DFT results

compound	symmetry	system	method	surface energy γ [J/m2]
NiCuIn	P3m1	(11-20) surface, 8.7 Å film	DFT (PBE)	0.95
hexagonal lithium zinc antimonide	-	(10-10) facet, 7.7 Å film	DFT (PBE)	0.72
YLuV2O8	I-4m2	(100) surface, 3.6 Å film	PET-MAD-S 1.6+D3(BJ) (machine-learned potential)	0.88
melonite (nickel ditelluride)	-	(10-10) facet, 16.6 Å film	SevenNet-l3i5 (machine-learned potential)	0.34
PdNiGeSi	P2_1/m, #11	(010) facet, 3.4 Å film	DFT (PBE)	1.04
Fe2Ni3	C2/m, #12	(100) facet, 3.5 Å film	MACE-MPA-0 (machine-learned potential)	2.06
Ta3CN2	Amm2, #38	(010) facet, 4.6 Å film	DFT (PBEsol)	3.56
TaP	P-6m2	(11-20) surface, 9.9 Å film	MACE-MPA-0 (machine-learned potential)	2.01